DFT results

| formula | case | theory | remark | result |
|---|---|---|---|---|
| amorphous indium gallium zinc oxide (In:Ga:Zn = 1:1:4 in atomic ratio) with interstitial oxygen | at a site where it rests at charge 0 as a peroxide ion, with O bonded to Zn at 2.09 Å, Zn at 2.48 Å, In at 2.58 Å, and O bonded to Zn at 2.07 Å, In at 2.20 Å, In at 2.23 Å, Fermi level at the conduction band minimum, against ½O2 | r2SCAN | a learned potential made the glass; not checked against measurements, and a related check on crystals missed; one site in one model | ΔEf (charge 0) 0.92 eV; ΔEf (charge -2) -0.55 eV |
| Sc(Me-amd) adsorbed on Al/Sc-terminated Al3Sc(111) | Me-amd: N,N'-dimethylacetamidinate | rev-vdW-DF2 | this method missed its lab check | ΔEf [Sc(s), CH₄(g), NH₃(g), H₂(g) reference] 2.16 eV |
| interstitial H in non-crystalline InGaZnO₄ | average for 4 sites where 2 In and 1 Zn surround the hydroxyl oxygen, Fermi energy at the conduction band edge, chemical potential set by ½H₂ | HSE06 | a learned potential made the glass; not checked against measurements | ΔEf (charge +1) -0.61 eV |
| CH₃CH₂CH₂ adsorbed on the Ru(10-15) surface | - | optB88-vdW//rev-vdW-DF2 | the same calculation in rev-vdW-DF2 missed its lab check | ΔE_form (ref. CH₄(g) and H₂(g)) 1.01 eV |